DFT (PBE) predicts that KLiTe$_{2}$ [P6$_{3}$/mmc, hexagonal] has a lattice constant a of 4.958 Å, a lattice constant c of 13.46 Å, a density of 3.492 g/cm³, a mean distance to the nearest neighbour of 3.051 Å, a shortest distance from Li to its first shell of neighbours of 3.181 Å and a longest distance from Li to its first shell of neighbours of 3.181 Å.
DFT (LDA) predicts that TiHf2NbO8 [Cmm2] has a lattice constant a of 6.650 Å, a lattice constant b of 6.697 Å, a lattice constant c of 6.182 Å, a density of 7.548 g/cm³, a mean distance to the nearest neighbour of 1.994 Å and a shortest distance from Nb to its first shell of neighbours of 1.970 Å.
DFT (PBE) predicts that Sc$_{4}$AlN$_{5}$ [R-3m, rhombohedral] ((0001) in-plane biaxial strain of +2%) has a lattice constant a of 3.205 Å, a lattice constant c of 38.02 Å, a density of 4.078 g/cm³, a mean distance to the nearest neighbour of 2.234 Å, a shortest distance from Sc to its first shell of neighbours of 2.260 Å and a longest distance from Sc to its first shell of neighbours of 2.265 Å.
DFT (r2SCAN) gives 10H-ZnS [P6$_{3}$mc, hexagonal] (uniaxial strain ε = -1.5% along [11-20]) a lattice constant a of 3.812 Å, a lattice constant c of 31.19 Å, a density of 4.165 g/cm³, a mean distance to the nearest neighbour of 2.325 Å, a shortest distance from S to its first shell of neighbours of 2.323 Å and a longest distance from S to its first shell of neighbours of 2.335 Å. Measurements on unstrained ZnS (wurtzite 10H, P63mc) find a = 3.824, c = 31.2 Å. Measurements on unstrained ZnS (α (hexagonal), P63mc) find a density of 4.09 g/cm³ (theoretical density).
PBE+U gives VCr$_{3}$O$_{6}$ [R3, rhombohedral] a lattice constant a of 5.082 Å and a lattice constant c of 13.92 Å.
DFT (PBEsol) gives cubic BaZrO$_{3}$ [Pm-3m, cubic] (uniaxial strain ε = -2% along [111]) a lattice constant a of 4.171 Å, a density of 6.333 g/cm³, a mean distance to the nearest neighbour of 2.253 Å, a shortest distance from Ba to its first shell of neighbours of 2.924 Å, a longest distance from Ba to its first shell of neighbours of 2.974 Å and a mean transverse strain of 0.557 %. As measured, unstrained BaZrO3 (Pm-3m) has a = 4.19 Å. As measured, unstrained BaZrO3 (perovskite type, Pm-3m) has a density of 6.232 g/cm³ (X-ray cell volume).
DFT (PBEsol) gives D019 Ti$_{3}$Ga [P6$_{3}$/mmc, hexagonal] a lattice constant a of 5.620 Å, a lattice constant c of 4.595 Å, a density of 5.636 g/cm³, a mean distance to the nearest neighbour of 2.760 Å, a shortest distance from Ga to its first shell of neighbours of 2.792 Å and a longest distance from Ga to its first shell of neighbours of 2.810 Å. In the lab, it shows a = 5.75, c = 4.636 Å (α2, D0_19).
rev-vdW-DF2 predicts that Sn$_{2}$SSe [Pmn2$_{1}$, orthorhombic] (uniaxial strain ε = -1% along [001]) has a lattice constant a of 4.130 Å, a lattice constant b of 11.54 Å, a lattice constant c of 4.352 Å, a density of 5.578 g/cm³, a mean distance to the nearest neighbour of 2.709 Å and a shortest distance from S to its first shell of neighbours of 2.634 Å.